Calculated properties

With PBEsol, we obtain for cubic GaIr7 (Fm-3m) a νH of 0.274, a polycrystalline longitudinal elastic wave velocity vl of 5.342 km/s, a transverse elastic wave velocity in the polycrystal of 2.980 km/s and a ΘD (elastic) of 409.6 K.
Calculations on cubic GaNY3 (Pm-3m) with HSE06 yield a νH of 0.193, a polycrystalline longitudinal elastic wave velocity vl of 5.926 km/s, a transverse elastic wave velocity in the polycrystal of 3.656 km/s and a ΘD (elastic) of 433.9 K.
Calculations on cubic NiTa3 (Pm-3n) with HISS yield a νH of 0.291, a polycrystalline longitudinal elastic wave velocity vl of 4.885 km/s, a transverse elastic wave velocity in the polycrystal of 2.650 km/s and a ΘD (elastic) of 348.2 K.
With HSE06, we obtain for cubic ordered Hf0.5Zr0.5Al2 (F-43m) a νH of 0.173, a polycrystalline longitudinal elastic wave velocity vl of 6.579 km/s, a transverse elastic wave velocity in the polycrystal of 4.135 km/s and a ΘD (elastic) of 523.2 K.
With PBEsol, we obtain for cubic Ni4YbZn (F-43m) a νH of 0.309, a polycrystalline longitudinal elastic wave velocity vl of 4.875 km/s, a transverse elastic wave velocity in the polycrystal of 2.561 km/s and a ΘD (elastic) of 363.2 K.
With PBEsol, we obtain for orthorhombic AlGaInZr (Pmmm) a νH of 0.290, a polycrystalline longitudinal elastic wave velocity vl of 4.862 km/s, a transverse elastic wave velocity in the polycrystal of 2.643 km/s and a ΘD (elastic) of 331.5 K.
Calculations on cubic O6RuSr2Ti (Fm-3m) with PBEsol yield a νH of 0.274, a polycrystalline longitudinal elastic wave velocity vl of 7.419 km/s, a transverse elastic wave velocity in the polycrystal of 4.139 km/s and a ΘD (elastic) of 602.3 K.
With PBEsol, we obtain for orthorhombic AuBa2Mg (Amm2) a νH of 0.327, a polycrystalline longitudinal elastic wave velocity vl of 2.346 km/s, a transverse elastic wave velocity in the polycrystal of 1.190 km/s and a ΘD (elastic) of 120.0 K.